According to DFT (LDA), the Li2CrO3 (010) surface [#9] (12.7 Å film) has a total magnetic moment per atom of 0.33 μ_B/atom.
According to MS2, a thin (010)-oriented layer of Ti2GaSi (about 10 Å thick (on the ordered crystal's own axes), with Cd for the outermost Ga) has a total magnetic moment per atom of 0.31 μ_B/atom.
According to DFT-PBE, the (100) surface of Fe2GeSi [P21] (13.7 Å film) has a total magnetic moment per atom of 0.60 μ_B/atom.
At the mBJ level, ZrVS4 [#7] shows a total magnetic moment per atom of 0.17 μ_B/atom.
According to DFT-PBE, TiV3O8 [#10] has a total magnetic moment per atom of 0.25 μ_B/atom.
At the DFT-PBE level, Fe2CoPd [P4/mmm] shows a total magnetic moment per atom of 1.92 μ_B/atom.
At the WC level, the hcp Ni (0001) surface (4.0 Å film) shows a total magnetic moment per atom of 0.66 μ_B/atom.
At the PBE+D3(BJ) level, SbVN2Cl2 [#160] shows a total magnetic moment per atom of 0.05 μ_B/atom.
At the DFT (LDA) level, the CrFeTe2 (010) surface [#44] (17.1 Å film) shows a total magnetic moment per atom of 1.54 μ_B/atom.
At the DFT-PBEsol level, the RhCo (11-20) surface [#187] (6.5 Å film) shows a total magnetic moment per atom of 1.31 μ_B/atom.
According to r2SCAN+rVV10, a sheet of CrBr2 [C2/m] (2 layers) (remark: not the ground state) has a total magnetic moment per atom of 1.33 μ_B/atom.
At the DFT-r2SCAN level, RuIrCo3 [#107] shows a total magnetic moment per atom of 1.20 μ_B/atom.
According to DFT-PBEsol, Ni2MnIn [#225] has a total magnetic moment per atom of 1.02 μ_B/atom. Experimentally, Ni2MnIn (Fm-3m) has a saturation moment per atom of 1.1 μB.
At the DFT-PBEsol level, the FeGe2 (101) surface [#140] (5.6 Å film) (remark: not the ground state) shows a total magnetic moment per atom of 0.44 μ_B/atom.
According to DFT-PBE, the (11-20) surface of NiPt [P-6m2] (5.4 Å film) has a total magnetic moment per atom of 0.57 μ_B/atom.
According to DFT-PBE, Mn2P2As3BrCl2 [#8] has a total magnetic moment per atom of 0.86 μ_B/atom.
At the DFT-r2SCAN level, the (110) surface of Ru2CoPtAl4 [P4/mmm] (4.2 Å film) shows a total magnetic moment per atom of 0.18 μ_B/atom.
According to HSE03, CrPS4 [#12] has a total magnetic moment per atom of 0.50 μ_B/atom.
According to DFT-r2SCAN, a thin (100)-oriented layer of MnCoF4 (about 10 Å thick ({110} on the underlying tetragonal axes)) (remark: not the ground state) has a total magnetic moment per atom of 1.32 μ_B/atom.
According to DFT-PBE, NbMo3Co8 [#115] has a total magnetic moment per atom of 0.46 μ_B/atom.
According to optB86b-vdW+U, perovskite KNiF3 has a total magnetic moment per atom of 0.40 μ_B/atom.
According to DFT-r2SCAN, the FeB-type MnB (001) surface (8.1 Å film) has a total magnetic moment per atom of 1.13 μ_B/atom.
According to DFT (LDA), CdI2-type VTe2 has a total magnetic moment per atom of 0.21 μ_B/atom.
According to rev-vdW-DF2, CrSeTe [#156] has a total magnetic moment per atom of 0.78 μ_B/atom.
At the PW91 level, the RuCo (001) surface [#10] (12.7 Å film) shows a total magnetic moment per atom of 0.66 μ_B/atom.
According to DFT-r2SCAN, Fe3Ge [#221] has a total magnetic moment per atom of 1.94 μ_B/atom. Experiment gives it a saturation moment per atom of 1.65 μB (cubic L1_2 (ε1), 0 K).
According to DFT (LDA), a thin (110)-oriented layer of MnZnS2 (about 7 Å thick ({100} on the underlying cubic axes), with Mg for the outermost Mn) has a total magnetic moment per atom of 0.39 μ_B/atom.
According to DFT-PBEsol, RuCo2 [#12] has a total magnetic moment per atom of 0.81 μ_B/atom.
According to DFT-PBE, the TiCoCu2 (110) surface [#47] (4.3 Å film) (remark: doubtful) has a total magnetic moment per atom of 0.04 μ_B/atom.
At the DFT (LDA) level, an atomically thin sheet of VPt3Se8 [#164] (2 layers) shows a total magnetic moment per atom of 0.12 μ_B/atom.
According to WC, the MoMn (010) surface [#65] (8.5 Å film) (remark: doubtful) has a total magnetic moment per atom of 0.79 μ_B/atom.
At the DFT (LDA) level, a (10-10) film of Nb2C (about 8 Å thick, with Ti for the outermost Nb) shows a total magnetic moment per atom of 0.00 μ_B/atom.